- a-SiO2 terminated by OH at an areal density of 4.1 nm⁻², band of the torsion of OH bonded to Si (one mode per cell) at the reacting site before the step O-H* + Si(nPr)(OMe)3 → O-Si(OMe)3* + C3H8, 1.5 nm² surface cell: PBEsol (remark: such values missed their lab check in r2SCAN+rVV10; one small patch, and a learned potential made the glass; less sure, as it couples to atoms that were held) harmonic wavenumber 566 cm-1